We ran r2SCAN on the GaN(000-1)–LaZn interface and found that its interfacial energy is -0.24 J/m^2. When the diamond(111)–CuZn interface is calculated with r2SCAN, the interfacial energy is 3.48 J/m^2. When the β-Ga<sub>2</sub>O<sub>3</sub>(001)–Mg<sub>5</sub>Ga<sub>2</sub> interface is calculated with r2SCAN, the interfacial energy is -1.80 J/m^2. When the AlAs(001)–CoAl interface is calculated with r2SCAN, the interfacial energy is 1.31 J/m^2. We ran r2SCAN on PdCoO2 on β-Ga2O3(100) and found that its interfacial energy is 0.47 J/m^2. We ran r2SCAN on LaNi3 on GaN(0001) and found that its interfacial energy is 0.55 J/m^2. We ran r2SCAN on IrSn2 on CdTe(001) and found that its interfacial energy is 0.88 J/m^2. We ran r2SCAN on the InP(001)–VNi<sub>2</sub>Ga interface and found that its interfacial energy is 0.07 J/m^2.